Calculated properties

| Formula | Case | Theory | Average Z*_Born(Y) [e] | Average Z*_Born(Hf) [e] | Average Z*_Born(Zr) [e] | Average Z*_Born(O) [e] | Average Z*_Born(F) [e] |
|---|---|---|---|---|---|---|---|
| P42/nmc tetragonal Hf0.5Zr0.5O2:(Y,F), Y on 3.12% of cation sites, F on 1.56% of anion sites | relaxed lattice parameters and positions (zero stress), one Zr16Hf15YO63F SQS, no configurational averaging | r2SCAN+rVV10 | 3.99 | 5.30 | 5.39 | -2.67 | -1.63 |